| Formula | Space group | Functional | Remark | Maximum zone-center phonon frequency (no LO-TO splitting) [1/cm] |
|---|---|---|---|---|
| monoclinic Ba2Bi2O2S3 | C2/m | r²SCAN | without LO-TO splitting | 568 |
| HfSi2GeO8 | Cmmm | PBEsol | without LO-TO splitting | 882 |